Crystal, Theory, Charge state with the lowest formation energy at midgap E_F [e]
Sc on Se's site in free-standing monolayer 2H-WSe2, r2SCAN+rVV10, 0.00